Calculated properties

Task: estimate the HISS result for N on O's site near the interface of amorphous Al2O3 on amorphous InGaZnO4 (0.2 Å into the amorphous InGaZnO4 from interface 1) (remark: one site in one model; shallow levels aren't counted; includes a wider rearrangement of the stack; a more oxidized form may be more stable; its depth differs with its charge).
Answer: preferred charge state for a Fermi level at the valence band top of amorphous InGaZnO4 5 e

Task: estimate the LDA result for a Ruddlesden-Popper Sr5Ti4O13 supercell (2 f.u.) in which Ba replaces 1 of the Sr atoms (relaxed to zero stress, space group C2, axes of the undistorted Ruddlesden-Popper cell, a ≤ b) (remark: not checked against measurements).
Answer: a-axis lattice constant 3.862 Å, unit-cell dimension b 3.863 Å, cell length c 35.556 Å, volume per f.u. 265.18 Å³ and ⟨B–X–B⟩ angle (B = octahedral cation, X = bridging anion) 176.7 °

Task: estimate the RPBE//rev-vdW-DF2 result for the dissociation of adsorbed SiH2Cl2 into adsorbed SiH2Cl and Cl on the Ni-covered, Si-terminated NiSi2(111) surface (15.6 Ni nm⁻²) (1.15 nm² surface supercell) (remark: not checked against measurements; an adsorbed state may be short-lived; it may split as it lands).
Answer: energy change of the surface reaction, each species adsorbed on its own -0.05 eV

Q: What does r²SCAN on HSE06 geometries give for a substitutional Zn impurity at the Si site (Zn_Si) in 3C-SiC [F-43m, No. 216] (3C polytype, charge +1, spin 3/2, about Td symmetry, nucleus: Si with 4 C at 1.88 to 1.89 Å, 3.46 Å from the atom with the most spin, mean of 12 alike) (remark: the isotropic part lacks core polarization)?
A: The ²⁹Si Fermi contact term is 1.90 MHz and the b(²⁹Si) (A∥ = a + 2b) is -0.10 MHz.

Task: estimate the RPBE result for in-plane Au diffusion along the coincidence interface between Cu(111) and Si-terminated 3C-SiC(111) (surface cell ratio 13:9, misorientation 13.9°, ε1 = -1.4% and ε2 = -1.4% in SiC) (remark: the same calculation in r2SCAN missed its lab check; an idealized interface).
Answer: Q along [-101] (formation + migration) 1.57 eV, Q along [1-21] (formation + migration) 1.57 eV, minimum activation energy over directions, referenced to bulk diffusion 0.00 eV and minimum Q_gb plus segregation energy, relative to lattice diffusion -0.40 eV

Task: estimate the r²SCAN with HSE06 band edges result for interstitial Pd (Pd_i) in zinc blende AlP (μ_i = μ_i(pure element) for every species) (remark: a lower state may be missing; not checked against measurements).
Answer: formation energy ΔE_f with the Fermi level at the center of the bandgap 0.79 eV and ground-state defect charge for E_F − E_V = E_g/2 0.00 e

Task: estimate the r²SCAN result for an O atom (bonded to 1 Ga and 2 Zn; 3.77 Å from the defect) at an O vacancy holding one H (charge +1; as H on metal; the missing O was bonded to 4 Zn; nearest metals Zn at 2.0 Å, Zn at 2.0 Å, Zn at 2.9 Å, Zn at 2.9 Å and Zn at 3.3 Å) in a-In–Ga–Zn–O with cation ratio In:Ga:Zn = 1:3:6 (remark: not checked against measurements; a learned potential made the glass; without the cell's charged background, about 0.2 eV higher per unit of positive charge; with the core hole its sign may differ).
Answer: O 1s binding energy shift without final-state effects, relative to the O average in the defect-free film -0.15 eV and change in the atom's initial-state O 1s binding energy on introducing the defect 0.11 eV

Q: What does LC-ωPBE-D3(BJ)/SMD//B3LYP-D4 give for the bond-cleaving attack of F⁻ in water on the Ge–N bond of GeF3-NH2 (a model cluster for an oxidized Ge nitride surface) (3 additional explicit water molecules, 1 M etchant, associative mechanism) (remark: this method missed its lab check; no saddle was found, so a constrained structure stands in for it)?
A: The ΔG_TS1 relative to the sum of the isolated reactants (Ge–O bond making, T = 25 °C) is 32.8 kJ/mol.

Task: estimate the HSE06 on r²SCAN geometries result for interstitial He at the perfect screw dislocation in Si [Fd-3m] (Burgers vector 1/2⟨110⟩, line along ⟨110⟩, core structure: glide set, reconstructed with a double period, one defect per 15.4 Å of line) (remark: the same calculation in r2SCAN missed its lab check; the clean core has a lower form, which was corrected for).
Answer: defect–dislocation binding energy for q = 0, positive for attraction 0.61 eV

Q: What does rev-vdW-DF2 give for SiCl2 on Si-terminated Mo3Si(110) with 14.8 F atoms per nm² preadsorbed (1.35 nm² surface supercell) (remark: this method missed its lab check on clean surfaces; the surface itself rearranges; the layer rearranges into a lower form than its reference; the layer has a lower arrangement that the search missed; may include a further rebuilding of the surface)?
A: The surface binding energy of the adsorbate, E_b (negative if bound) is -1.58 eV.

Q: What does binary-encounter-Bethe (BEB) theory on Hartree-Fock orbitals with an ωB97M-V threshold give for gaseous Sc(NMe2)2(OH) (name: bis(dimethylamido)(hydroxo)scandium) (remark: not checked against measurements)?
A: The ⟨σ_ion v⟩ for Maxwellian electrons at kT_e = 2 eV is 8.2e-16 m³/s, the ⟨σ_ion v⟩ for Maxwellian electrons at kT_e = 3 eV is 5.2e-15 m³/s, the ⟨σ_ion v⟩ for Maxwellian electrons at kT_e = 5 eV is 2.9e-14 m³/s and the ⟨σ_ion v⟩ for Maxwellian electrons at kT_e = 10 eV is 1.4e-13 m³/s.

Task: estimate the r²SCAN on HSE06 geometries result for a substitutional N impurity at the O site adjacent to a substitutional Sn impurity at the Hf site (N_O–Sn_Hf) in m-HfO2 (charge 0, spin 1/2, on the O site with 3 Hf at a mean 2.08 Å, about C1 symmetry, nucleus: O with 4 Hf at 2.14 to 2.25 Å, 3.0 Å from the atom with the most spin) (remark: this charge is never the stable one).
Answer: electric quadrupole interaction constant eQV_zz/h of O-17 -0.79 MHz and ∫(ρ↑ − ρ↓) dV over the atom's Voronoi cell 0.014 electrons